{"compound": "Fr4ZnAs2", "space_group": "R-3m", "method": "GGA-PBEsol", "average volume per atom [Å³/atom]": 45.4}
{"compound": "Al2GaN2P", "space_group": "No. 8", "system": "+2.4% biaxial strain parallel to (100)", "method": "MS0", "average volume per atom [Å³/atom]": 13.9}
{"compound": "Cs4BeSb2", "space_group": "R-3m", "method": "PET-OMat-S (machine-learned potential)", "average volume per atom [Å³/atom]": 51.9}
{"compound": "ZnBe3RbPAs2", "space_group": "No. 25", "method": "HSE06 hybrid DFT", "average volume per atom [Å³/atom]": 18.6}